amorphous Ga2O3, O vacancy holding one H (charge 0; as H on metal; the missing O was bonded to 3 Ga; nearest metals Ga at 1.8 Å, Ga at 1.9 Å, Ga at 2.1 Å, Ga at 3.1 Å and Ga at 3.3 Å) | DFT-HSE06 (remark: not checked against measurements; a learned potential made the glass) | energy relative to the average of the two neighboring charge states (positive if this form is never stable) 1.23 eV
germanium (100) surface in the 2×1 reconstruction with one hydrogen atom at each end of every dimer, etch step (*Ge)2(*GeH)GeH + HF(g) → (*Ge)(*GeH)GeHF + *GeH (HF breaking the Ge-Ge back bond), 1.28 nm² cell | HSE06-D3(BJ)//r2SCAN+rVV10 (remark: its k-points omit Γ, so the gap may be too wide) | theoretical pre-reaction bandgap of the thin slab with surface states 1.75 eV | highest occupied level of the slab relative to the vacuum level before reaction -5.11 eV | E_LUMO − E_vac of the slab before reaction -3.36 eV | theoretical energy gap E_g of the thin slab with its surface states at the transition state 1.59 eV | theoretical thin-slab band gap including surface states with the products adsorbed 1.77 eV
gaseous IrMe, name: methyliridium | binary-encounter-Bethe (BEB) theory on Hartree-Fock orbitals with an ωB97M-V threshold (remark: not checked against measurements; Hartree-Fock's electronic state may differ from DFT's) | electron-impact TICS at 10 eV 0.317 Å² | electron-impact TICS at 12 eV 0.947 Å² | electron-impact TICS at 15 eV 2.24 Å² | electron-impact TICS at 20 eV 4.46 Å² | electron-impact TICS at 30 eV 7.21 Å² | electron-impact TICS at 50 eV 9.19 Å²
an isolated pair of neutral C and P atoms, lowest electronic state found, spin-unrestricted | scalar-relativistic r2SCAN | net number of unpaired spins at a separation of 0.07 Å 3 | net number of unpaired spins at a separation of 0.1 Å 3 | net number of unpaired spins at a separation of 0.125 Å 1 | net number of unpaired spins at a separation of 0.15 Å 1 | net number of unpaired spins at a separation of 0.2 Å 1 | net number of unpaired spins at a separation of 0.25 Å 1